First-principles data

IrNi₂InB (space group P2/m) by optB88-vdW → average DOS within approximately ±0.4 eV of the Fermi level 0.458 states/eV per atom
VW₄O₁₂ (space group I4/mmm) by PBEsol → average DOS within approximately ±0.4 eV of the Fermi level 0.310 states/eV per atom, spin polarization near the Fermi level 26.74 %, highest spin moment of any atom 2.000 μ_B
TaNb₂W₄Mo (space group Pmmm), Mo_Ta⁰ defect, 32-atom supercell by HSE06 → average DOS within approximately ±0.4 eV of the Fermi level 0.407 states/eV per atom
Pt5AgZn4 (space group P4/mmm), neutral Ag-on-Pt antisite (site 2 of 3), 40-atom cell by SOGGA → average DOS within approximately ±0.4 eV of the Fermi level 0.270 states/eV per atom
Nb6Mo5Ge (space group C2/m), W substituting for Mo (site 3 of 3), 1 in 10 by PBEsol → average DOS within approximately ±0.4 eV of the Fermi level 0.628 states/eV per atom
CrCo5As (space group P4/mmm), neutral Cr-on-As antisite, 28-atom cell by r²SCAN (remark: doubtful) → average DOS within approximately ±0.4 eV of the Fermi level 0.946 states/eV per atom, spin polarization near the Fermi level -64.83 %, total magnetic moment per cell 11.68 μ_B, highest spin moment of any atom 2.422 μ_B
HfZrNb2S8 (space group C2/m), Br substituting for S (site 1 of 4), 1 in 16 by rVV10 → average DOS within approximately ±0.4 eV of the Fermi level 0.324 states/eV per atom
CsCl-type TiRu, Y_Ru defect, substituted fraction x = 1/16 by MS-PBEl → average DOS within approximately ±0.4 eV of the Fermi level 0.450 states/eV per atom
D022 VPt₃, Au_Pt defect (site 1 of 2), substituted fraction x = 1/24 by BEEF-vdW → average DOS within approximately ±0.4 eV of the Fermi level 0.903 states/eV per atom, spin polarization near the Fermi level 27.44 %, total magnetic moment per cell 5.582 μ_B, highest spin moment of any atom 0.839 μ_B
Ti2FeIr2CuAl2 (space group P-4m2), neutral Fe-on-Al antisite, 32-atom cell by PBEsol → average DOS within approximately ±0.4 eV of the Fermi level 0.590 states/eV per atom, spin polarization near the Fermi level -0.84 %, total magnetic moment per cell 3.591 μ_B, highest spin moment of any atom 2.851 μ_B
CaCu₂Sb₂O₄Se₂ (space group I4/mmm), V_Cu⁰ defect, 44-atom supercell by r2SCAN+D3(BJ)-ATM → average DOS within approximately ±0.4 eV of the Fermi level 0.363 states/eV per atom
orthorhombic SrCuO₂, Pt_Cu defect, substituted fraction x = 1/8 by BEEF-vdW → average DOS within approximately ±0.4 eV of the Fermi level 0.208 states/eV per atom